Computed values

Compound; Space group; Case; Method; Lowest optical phonon frequency at Γ (imaginary shown as negative) [cm⁻¹]
Pb₅S₂Se₂Te; R3m, no. 160; +2% uniaxial strain along [0001]; HSE06; 21.94